First-principles data

Crystal & Space group & Method & Formation energy [eV per atom] \\
\hline
TaVO5 & C2/c & r²SCAN+U+rVV10 & -2.72 \\
ScBiCa$_{2}$O$_{6}$ & P2$_{1}$/c, No. 14 & PBEsol & -2.53 \\
Y$_{2}$Ca$_{3}$Si$_{3}$O$_{12}$ & Ia-3d, No. 230 & r²SCAN & -3.44 \\
Y6Al3O & Cmc21 & r²SCAN+rVV10 & -0.87 \\